Simulation summary

Crystal & System & Theory & Remark & Result \\
\hline
O vacancy with added S near the amorphous HfO2/amorphous In3GaZn2O8 interface & a-HfO2 side of interface 1, d = 0.1 Å & r²SCAN & one site in one model; a lower state of another sort isn't counted; a lower structure may be missing; includes a wider rearrangement of the stack; not checked against measurements & binding energy with respect to atomic S (positive = exothermic binding) at EF = EV of amorphous In3GaZn2O8 3.83 eV \\
O vacancy with added S near the amorphous Al2O3/amorphous InGaZnO4 interface & a-Al2O3 side of interface 1, d = 0.6 Å & r²SCAN & one site in one model; a lower structure may be missing; the passivant doesn't stay bonded at the defect; includes a wider rearrangement of the stack; an unsure charge correction; its depth differs with its charge; not checked against measurements & binding energy with respect to atomic S (positive = exothermic binding) at EF = EV of amorphous InGaZnO4 3.28 eV \\
O vacancy with added S near the amorphous HfO2/amorphous SiO2 interface & a-HfO2 side of interface 1, d = 1.2 Å & r²SCAN & one site in one model; includes a wider rearrangement of the stack; not checked against measurements & detachment energy of sulfur as a free atom, with the charge state staying at 0 6.17 eV; E_bind of S (isolated-atom reference, positive = stable against loss of the atom), EF at the amorphous HfO2 CBM 6.17 eV \\